[r2SCAN] amorphous InGaZnO4 of low density (4.75 g/cm³), In atom (bonded to 4 O at 2.06 to 2.09 Å), defect-free, quenched sample 8 (remark: such values missed their lab check, which had only other elements; a learned potential made the glass): ¹¹⁵In nuclear quadrupole coupling constant (C_Q) = 314 MHz, electric field gradient asymmetry parameter = 0.44